## Y₂(CN₂)₃ (112̄0) surface (R3̄c), top layer CN₄, then 2 C
r²SCAN results
specific surface energy: 0.68 J/m2

## Sr₂GeO₄ (Pna2₁), C dopant on an O site (C_O), site 4a: 0.14 0.33 0.61
HSE results
(4+/3+) transition level above the valence band: 2.45 eV
(4+/3+) transition level below the conduction band: 3.02 eV
(-/2-) double acceptor level above the valence band: 3.98 eV
(-/2-) double acceptor level below the conduction band: 1.49 eV

## ScSe2 (C2/m), (001) surface, ending in Se over ScSe, from the bulk band edges
HSE results
conduction band minimum below the vacuum level: 4.47 eV

## melilite-type Ca₂MgSi₂O₇ (100) surface, top layer O, then Ca, from the bulk band edges
HSE results
conduction band minimum below the vacuum level: 2.20 eV

## Ru₀.₇₅Ta₂.₂₅N₅ (Cmcm), statistically disordered mixed crystal
HSE results
theoretical VBM–CBM gap: 0.99 eV

## HP2-SiS₂, neutral vacant Si site (Va_Si), Wyckoff 4e, x = 0.37, y = 0.13, z = 0.0, silicon-rich growth conditions
r²SCAN results
ΔM_tot: 0.0 Bohr magnetons

## PdPt₂Te₆ (P3̄1m)
r2SCAN+rVV10 results
monolayer EA: 4.30 eV
vertical distance between the top and bottom atoms of a layer: 2.81 angstrom
monolayer strain on release from the crystal: -2.2 %
bulk interlayer spacing: 5.25 angstrom
closest atomic contact between neighboring layers: 3.42 angstrom

## BaBi₂O₅ (100) surface (Cmcm), top layer BaBi₂O₅, then BaBi₂O₅
r²SCAN results
tensile surface stress τ averaged over in-plane directions: 0.9 N/m

## Mn₀.₅Nb₀.₅Rh (P4/mmm), statistically disordered mixed crystal
r²SCAN results
E_f: -0.45 eV per atom

## Sr2Pd2Al (Fdd2), (111) surface, ending in half a plane of SrPd over Sr
r²SCAN results
work function φ: 2.46 eV

## Zn₂VN₃ (Cmc2₁), Li dopant on a Zn site (Li_Zn)
r2SCAN with HSE06 band edges results
(0/-) acceptor level above the valence band: 0.06 eV
(0/-) acceptor level below the conduction band: 2.29 eV

## BiSnSbO₆ (P3̄1c)
r2SCAN with HSE06 band edges results
p-type Fermi-level pinning energy relative to the valence band maximum: 1.58 eV
n-type doping limit (E_CBM − EF): 0.74 eV

## chalcopyrite InAlAs₂, vacant In site (Va_In)
r2SCAN+rVV10 with HSE06 band edges results
remark: further charges may be stable
PL FWHM (300 K, electron capture, initial charge -1): 0.23 eV

## MgGa₂SnN₄ (I4̄2m), N diffusion via vacancies, ion charge: -3, path: the easiest
r2SCAN on a learned potential's paths results
E_mig: 1.23 eV

## LaCuZn2 (Cmcm), (021) surface, ending in La over Zn
r²SCAN results
specific surface energy: 1.17 J/m2

## PtGeSe (Pca2₁), Cl dopant on a Se site (Cl_Se), at the allowed chemical potentials that minimize its formation energy
r2SCAN with HSE06 band edges results
remark: further charges may be stable
defect formation energy E^f for a mid-gap Fermi level: 0.36 eV